Crystal  Space group  System  Theory  Remark  Result
beta′-AuZn  -  -  rev-vdW-DF2  -  density of states within about 0.2 eV of the Fermi energy 0.242 states/eV per atom; mean Fermi velocity ⟨vF⟩ 14.60 10⁵ m/s; polarization-averaged intraband plasma energy 9.419 eV; mean ρ0 × λ over crystal directions 8.252 10⁻¹⁶ Ω m²
TiTaCN  #156  lattice parameters set to ZrTaCN values  r²SCAN  -  density of states within about 0.2 eV of the Fermi energy 0.276 states/eV per atom; mean Fermi velocity ⟨vF⟩ 3.654 10⁵ m/s
gamma titanium aluminide  -  under 15 GPa  r²SCAN  -  density of states within about 0.2 eV of the Fermi energy 0.743 states/eV per atom; mean Fermi velocity ⟨vF⟩ 4.323 10⁵ m/s; polarization-averaged intraband plasma energy 5.378 eV; Drude ħω_p (ab-plane component) 5.556 eV; ħω_p,c 5.004 eV; mean ρ0 × λ over crystal directions 8.326 10⁻¹⁶ Ω m²
alpha-tin  -  -0.5% (001) biaxial strain  PBEsol+D3(BJ)  -  density of states within about 0.2 eV of the Fermi energy 0.064 states/eV per atom
WTiN  #31  lattice parameters set to ZrTiN values  BLYP  -  density of states within about 0.2 eV of the Fermi energy 0.744 states/eV per atom
TiAlN2  #129  lattice parameters set to ScAlN2 values  r²SCAN  -  density of states within about 0.2 eV of the Fermi energy 0.245 states/eV per atom
PdTe2  P-3m1  -2.4% biaxial strain in the (0001) plane  RPBE  -  density of states within about 0.2 eV of the Fermi energy 0.511 states/eV per atom; mean Fermi velocity ⟨vF⟩ 6.257 10⁵ m/s; elastic strain energy 10.49 meV atom⁻¹; average in-plane normal stress (+ tensile, − compressive) -2.613 GPa
palladium silicide  #225  -  r²SCAN  -  density of states within about 0.2 eV of the Fermi energy 0.557 states/eV per atom; mean Fermi velocity ⟨vF⟩ 5.936 10⁵ m/s
TaRuRhTi  P4mm  -  WC  -  density of states within about 0.2 eV of the Fermi energy 0.818 states/eV per atom; mean Fermi velocity ⟨vF⟩ 3.684 10⁵ m/s
TiW2  #139  -  GGA-PBEsol  -  density of states within about 0.2 eV of the Fermi energy 0.918 states/eV per atom; mean Fermi velocity ⟨vF⟩ 4.505 10⁵ m/s; G_Hill 64.79 GPa; modulus of elasticity (Hill average) 177.6 GPa; C11 359.2 GPa; C12 164.3 GPa
IrCuAl2  #123  -  WC  -  density of states within about 0.2 eV of the Fermi energy 0.268 states/eV per atom; mean Fermi velocity ⟨vF⟩ 7.182 10⁵ m/s
Pd2AuInSn  #156  -  r2SCAN+SOC  -  density of states within about 0.2 eV of the Fermi energy 0.377 states/eV per atom
fluorite-type PtSn2  -  -  WC  -  density of states within about 0.2 eV of the Fermi energy 0.349 states/eV per atom; mean Fermi velocity ⟨vF⟩ 8.786 10⁵ m/s
YPd2In  Fm-3m  -  GGA-PBEsol  -  density of states within about 0.2 eV of the Fermi energy 0.500 states/eV per atom; mean Fermi velocity ⟨vF⟩ 6.639 10⁵ m/s; G_Hill 34.45 GPa; modulus of elasticity (Hill average) 94.26 GPa; C11 150.8 GPa; C12 103.2 GPa
B2 ruthenium aluminide  -  under 12 GPa  MS2  -  density of states within about 0.2 eV of the Fermi energy 0.720 states/eV per atom; mean Fermi velocity ⟨vF⟩ 5.970 10⁵ m/s
SnB3  #166  -  r²SCAN  -  density of states within about 0.2 eV of the Fermi energy 0.225 states/eV per atom
WRe  #221  -  r²SCAN  -  density of states within about 0.2 eV of the Fermi energy 0.809 states/eV per atom
NbMoGe4  #123  -  RPBE  -  density of states within about 0.2 eV of the Fermi energy 0.314 states/eV per atom
B2 CoGa  -  -  GGA-PBEsol  -  density of states within about 0.2 eV of the Fermi energy 0.591 states/eV per atom; mean Fermi velocity ⟨vF⟩ 2.620 10⁵ m/s; polarization-averaged intraband plasma energy 4.248 eV; mean ρ0 × λ over crystal directions 13.81 10⁻¹⁶ Ω m²
lanthanum disilicide  #139  -  r²SCAN  -  density of states within about 0.2 eV of the Fermi energy 0.399 states/eV per atom; mean Fermi velocity ⟨vF⟩ 7.531 10⁵ m/s
Hf2Ge  #140  -1.2% (001) biaxial strain  r²SCAN  doubtful: the k-mesh, or the interpolation on it, may be too coarse  density of states within about 0.2 eV of the Fermi energy 0.356 states/eV per atom
WPtSi  #216  -  r²SCAN  -  density of states within about 0.2 eV of the Fermi energy 1.116 states/eV per atom; mean Fermi velocity ⟨vF⟩ 2.943 10⁵ m/s
YRu2P2  #139  lattice parameters set to YRu2Ge2 values  LDA (VWN)  -  density of states within about 0.2 eV of the Fermi energy 0.408 states/eV per atom
niobium monocarbide  #63  lattice parameters set to NbB values  RPBE  -  density of states within about 0.2 eV of the Fermi energy 0.570 states/eV per atom; mean Fermi velocity ⟨vF⟩ 5.530 10⁵ m/s